Q: What does vdW-DF3-opt2 give for AsPRu (Pmn21)?
A: The signed distance to the hull of all other phases (positive above) is 7 meV atom⁻¹.

Q: What does r²SCAN give for B12F10H4N10 (P1)?
A: The signed distance to the hull of all other phases (positive above) is 17 meV atom⁻¹.

Q: What does r2SCAN+rVV10 give for BeSn(BO3)F (P3)?
A: The signed distance to the hull of all other phases (positive above) is 43 meV atom⁻¹.

Q: What does r2SCAN+rVV10 give for Be2CaSi2 (I4/mmm)?
A: The signed distance to the hull of all other phases (positive above) is 23 meV atom⁻¹ and the total DOS at the Fermi energy is 0.19 per eV per atom.